Calculated properties

Crystal; Case; Functional; Remark; Result
otherwise H-terminated Ge(110); band of the rock of SiH3 bonded to Si (2 modes per cell) at the reacting site after the step Si2H6(g) → Si2H5* + H* (at two bonded surface atoms (bare Ge and bare Ge)), simulation cell of 1.4 nm²; PBEsol; the product may have lower forms; ω_harm (intensity-weighted mean) 464 cm-1
gaseous PBr3⁺; doublet, cation of: phosphorus tribromide; ωB97X-D3(BJ); -; "mode 1 harmonic frequency (6 modes sorted low to high) 118 cm-1; mode 2 harmonic frequency (6 modes sorted low to high) 119 cm-1; mode 3 harmonic frequency (6 modes sorted low to high) 184 cm-1; mode 4 harmonic frequency (6 modes sorted low to high) 362 cm-1; mode 5 harmonic frequency (6 modes sorted low to high) 541 cm-1; mode 6 harmonic frequency (6 modes sorted low to high) 542 cm-1"
MgO; B–vacancy complex (B(Mg)–V(O)), charge +3, Cs symmetry, local vibrational mode: the 2nd highest of 4; HSE06 at r2SCAN's lattice; its lab check passed, but had no case like this; harmonic vibrational frequency 1178 cm-1
bare α-quartz SiO2(0001), closed by siloxane bridges; "band of the antisymmetric C-H stretch of CH3 bonded to C (the higher in wavenumber of 2 such; one mode per cell) at the reacting site after the step Hf(NEtMe)4 → Hf(NEtMe)3* + NEtMe*, simulation cell of 1.4 nm²"; r2SCAN+rVV10; "such values missed their lab check in r2SCAN+rVV10; the product may have lower forms"; "harmonic frequency 3134 cm-1; Morse-estimated fundamental ν01 3006 cm-1; ω_harm (D in place of H) 2321 cm-1"
H-capped (001) face of silicon with 2×1 periodicity; band of the Si-H stretch of SiH bonded to B and two Si (one mode per cell) at the reacting site after the step BH3(g) + H* → BH2* + H2(g) (at a surface Si atom), simulation cell of 2.4 nm²; r2SCAN+rVV10; the product may have lower forms; "harmonic frequency 2113 cm-1; Morse-estimated fundamental ν01 2031 cm-1; ω_harm (D in place of H) 1519 cm-1"
GaN; N self-interstitial (Nᵢ), charge +2, C1 but nearly Cs symmetry, local vibrational mode: the 3rd highest of 3, an asymmetric Ga-N-Ga stretch, in a phonon gap; RPBE at r2SCAN's lattice; its lab check passed, but had no case like this; harmonic vibrational frequency 405 cm-1
β-Si₃N₄(0001) with 6.0 NH₂/nm² and 6.0 NH/nm²; band of the antisymmetric N-H stretch of weakly hydrogen-bonded NH2 bonded to Si (5 modes per cell) at the reacting site before the step Mo(CO)6 → Mo(CO)5* + CO, simulation cell of 1.5 nm²; PBEsol; such values missed their lab check in r2SCAN+rVV10; ω_harm (intensity-weighted mean) 3509 cm-1
4H-SiC; Al–C complex (Al(Si)–Cᵢ), 4H polytype, charge 0, Cs symmetry, local vibrational mode: the 2nd highest of 2, in a phonon gap; HSE06 at r2SCAN's lattice; its lab check passed, but had no case like this; harmonic vibrational frequency 724 cm-1